First-principles data

With a fit to the RPA's screening (on r2SCAN's bands), we obtain for cubic O6 Sc1 Y3 [Ia-3] an inverse range of the screening of 1.38 Å⁻¹.
With a fit to the RPA's screening (on r2SCAN's bands), we obtain for triclinic As2 Cl5 [P-1] an inverse range of the screening of 1.19 Å⁻¹.